Q: What does PET-MAD-S 1.6 (machine-learned potential) give for monoclinic PbSi5GeC5 (space group Cm)?
A: The bulk elastic modulus is 154 GPa.

Q: What does PET-OMat-S+D3(BJ) (machine-learned potential) give for InGaSb2 (space group P3m1)?
A: The bulk elastic modulus is 43 GPa.

Task: estimate the PET-OMat-S (machine-learned potential) result for IrCo3Ni2 (space group P-3m1).
Answer: bulk elastic modulus 219 GPa

Task: estimate the PET-OMat-S+D3(BJ) (machine-learned potential) result for rhombohedral Y2Ni2SiTe (space group R3m).
Answer: bulk elastic modulus 100 GPa

Task: estimate the DFT (PBEsol) result for tetragonal Sc4AlN5 (space group I4/mmm).
Answer: bulk elastic modulus 215 GPa

Q: What does r2SCAN meta-GGA give for sinoite (disilicon dinitride oxide)?
A: The bulk elastic modulus is 136 GPa.

Task: estimate the DFT (PBEsol) result for Ge (germanium).
Answer: bulk elastic modulus 68 GPa
As measured, it has a bulk modulus of 77.2 GPa (isothermal).

Task: estimate the DFT (PBE) result for trigonal Ga2Al2N3P (space group P3m1).
Answer: bulk elastic modulus 140 GPa

Task: estimate the DFT (PBE) result for tetragonal Hg2TeSe (space group P-4m2).
Answer: bulk elastic modulus 38 GPa

Q: What does PET-MAD-S 1.6 (machine-learned potential) give for In2Al2Se5S (space group C2)?
A: The bulk elastic modulus is 76 GPa.

Task: estimate the MACE-MPA-0 (machine-learned potential) result for tetragonal FePdNi2 (space group I4/mmm).
Answer: bulk elastic modulus 185 GPa

Q: What does rev-vdW-DF2 give for cubic Se3S (space group Im-3m)?
A: The bulk elastic modulus is 76 GPa.

Task: estimate the PET-MAD-S 1.6+D3(BJ) (machine-learned potential) result for monoclinic Mg2CdHgI8 (space group Pm).
Answer: bulk elastic modulus 13 GPa

Q: What does MACE-MPA-0 (machine-learned potential) give for cubic Ca4Se3O (space group Pm-3m)?
A: The bulk elastic modulus is 52 GPa.

Q: What does DFT-LDA give for cubic La3Sc (space group Pm-3m)?
A: The bulk elastic modulus is 38 GPa.

Q: What does bond-order (force field) give for tetragonal Cd2TeSe (space group P-4m2)?
A: The bulk elastic modulus is 44 GPa.

Q: What does DFT (PBE) give for ZnGeN2 (space group R3m)?
A: The bulk elastic modulus is 145 GPa.

Q: What does PET-MAD-S 1.6 (machine-learned potential) give for rhombohedral Hf3Zr2C5 (space group R-3m)?
A: The bulk elastic modulus is 213 GPa.

Task: estimate the DFT (PBEsol) result for monoclinic Cd2AsP3 (space group C2).
Answer: bulk elastic modulus 51 GPa

Q: What does SevenNet-0 (machine-learned potential) give for rhombohedral Sc3PO7 (space group R3m)?
A: The bulk elastic modulus is 109 GPa.

Q: What does DFT (PBEsol) give for rhombohedral MgZnSn2O6 (space group R3)?
A: The bulk elastic modulus is 156 GPa.

Q: What does SevenNet-0 (machine-learned potential) give for monoclinic Ag2Cu3Al5 (space group C2/m)?
A: The bulk elastic modulus is 96 GPa.

Q: What does DFT-LDA give for rhombohedral Bi2SSeTe (space group R3m)?
A: The bulk elastic modulus is 44 GPa.

Q: What does MEAM (force field) give for rhombohedral CoAl4 (space group R-3m)?
A: The bulk elastic modulus is 105 GPa.

Task: estimate the DFT (PBE) result for cubic RbCdF3 (rubidium cadmium fluoride) (space group Pm-3m).
Answer: bulk elastic modulus 55 GPa
In experiments on it, the bulk modulus is 61.4 GPa (adiabatic).

Task: estimate the DFT-LDA result for GeSi2C2Sn (space group P3m1).
Answer: bulk elastic modulus 125 GPa

Task: estimate the PET-OMat-S (machine-learned potential) result for monoclinic TaNbP2 (space group Pc).
Answer: bulk elastic modulus 198 GPa

Q: What does DFT (PBE) give for Fe2CoPd (space group P4/mmm)?
A: The bulk elastic modulus is 174 GPa.

Q: What does PET-OMAD-S (machine-learned potential) give for tetragonal HgTeWO6 (space group P-42_1m)?
A: The bulk elastic modulus is 57 GPa.

Task: estimate the DFT (PBE) result for tetragonal Hf7ZrC8 (space group P4/mmm).
Answer: bulk elastic modulus 239 GPa

Task: estimate the SevenNet-0 (machine-learned potential) result for Ga4Sc2AlInO12 (space group P1).
Answer: bulk elastic modulus 141 GPa

Task: estimate the DFT (PBE) result for orthorhombic FePtNi2 (space group Pmmm).
Answer: bulk elastic modulus 201 GPa